DFT results

According to r²SCAN, Cu2 Li1 Sn1 (Fm-3m, no. 225) has an atomic volume of 15 Å³ per atom.
According to HSE, La2 N11 Si6 Y1 (P4bm, no. 100) has a calculated band gap of 4.3 eV.
At the r²SCAN level, La2AlBr3 (P-3m1) shows an atomic volume of 33 Å³ per atom.
According to r2SCAN+U, FeAu2RhO4 (R-3m) has a maximum local magnetic moment of 3.99 μ_B, a magnetization of 0.00 T and a ferromagnetic stabilization energy relative to the lowest competing magnetic order of -10 meV per magnetic atom.
According to G₀W₀@r2SCAN, ScSbO3 (R-3) (start: r²SCAN, carriers: holes) has a G0W0 hole effective mass along the lightest direction of 1.46 m_e, a m<sub>h</sub>* (G0W0, heaviest direction) of 1.56 m_e, an assured DOS mass m<sub>d</sub>* for holes from G₀W₀ of 1.65 m_e, a G0W0 Fermi surface complexity factor for holes of 1.1 and an assured N<sub>v</sub>*K* for holes from single-shot GW of 1.1.
At the r2SCAN with independent particles and G0W0's gap, where absorption reaches 1 per μm level, As1 Mg2 Sc1 Se2 (P3m1, no. 156) (remark: by direct transitions alone, 0.93 eV above the indirect gap) shows a photon energy at which the absorption coefficient reaches 1 μm⁻¹ of 2.76 eV.
According to r2SCAN+rVV10, the ordered MgSe<sub>0.75</sub>S<sub>0.25</sub>(0001) surface (P6<sub>3</sub>/mmc, no. 194) has a γ<sub>surf</sub> of 0.3 J/m².
At the r2SCAN+U level, Cu2 O11 Ta4 (P1, no. 1) shows a shear modulus of 84.7 GPa and a Young's modulus E of 222 GPa.
According to r²SCAN, the In2 O6 Te1(201) surface (P4<sub>2</sub>/mnm, no. 136) has a γ<sub>surf</sub> of 1.4 J/m².
At the r²SCAN level, Ag1 K2 Li1 Se1 Te1 (P4/nmm, no. 129) shows an atomic volume of 28 Å³ per atom.
At the r²SCAN level, Mn1 Pd3 (I4/mmm, no. 139) shows a maximum local magnetic moment of 4.23 μ_B, a magnetization of 0.00 T, an absolute DOS spin polarization at E<sub>F</sub> of 0.00 % and a ferromagnetic stabilization energy relative to the lowest competing magnetic order of -51 meV per magnetic atom. Experimentally, Mn1 Pd3 (tetragonal, I4/mmm) has an ordered moment of 4.1 μB (for Mn, 77 K).
According to r2SCAN, quasi-harmonic to first order, fergusonite TbNbO<sub>4</sub> has a mean linear thermal expansion coefficient at 300 K from r2SCAN of 10.0 ppm/°C, a Grüneisen γ (300 K, r²SCAN) of 1.69, an α<sub>V</sub> B<sub>T</sub> (300 K, r²SCAN) of 4.29 MPa/K, an axial thermal expansivity along a at T = 300 K from r²SCAN of 18.7 ppm/°C, a r2SCAN b-axis CTE at 300 K of 11.6 ppm/°C and a r²SCAN linear thermal expansion coefficient α<sub>c</sub> at 300 K of -3.9 ppm/°C.